{"formula": "FePt2Al4", "sg": "R-3m", "xc": "DFT-r2SCAN", "resistivity–mean free path product along the worst axis [×10⁻¹⁶ Ω m²]": 39.3}
{"formula": "NaNb3O8", "sg": "Pmmn", "xc": "r2SCAN + SOC", "spin-splitting energy ΔE (VB) [meV]": 0.00, "valence-band spin-splitting coefficient α [eV Å]": 0.00, "conduction-band spin splitting [meV]": 0.00, "CB spin-splitting coefficient α [eV Å]": 0.00}
{"formula": "cubic U6Co12Ge4C", "sg": "No. 229", "xc": "DFT-r2SCAN", "on-site magnetic moment m_U [Bohr magnetons]": -1.51, "on-site magnetic moment m_Co [Bohr magnetons]": 1.32, "on-site magnetic moment m_Ge [Bohr magnetons]": 0.06, "on-site magnetic moment m_C [Bohr magnetons]": 0.11}
{"formula": "Mo4Al3", "sg": "I4/mmm", "xc": "DFT-r2SCAN", "Bader partial charge averaged over Mo sites [e]": -0.58, "Bader partial charge averaged over Al sites [e]": 0.78}
{"formula": "tetragonal Ti4Pt5Zn", "sg": "No. 123", "xc": "DFT-r2SCAN", "nearest-neighbour bond length d(Pt–Zn) [Å]": 2.69, "nearest-neighbour bond length d(Ti–Pt) [Å]": 2.74}
{"formula": "Sc2Ni3IrGe4", "sg": "P-4m2", "xc": "DFT-r2SCAN", "DOS at E_F with SOC [per eV per atom]": 0.42}
{"formula": "orthorhombic TiCoPtCu", "sg": "No. 47", "xc": "DFT-r2SCAN", "C11 [GPa]": 261, "C12 [GPa]": 139, "C13 [GPa]": 153, "C22 [GPa]": 218, "C23 [GPa]": 118, "C33 [GPa]": 303}
{"formula": "tetragonal Fe4Pd15Sn", "sg": "No. 123", "xc": "DFT-r2SCAN", "formation energy per atom [eV per atom]": -0.22}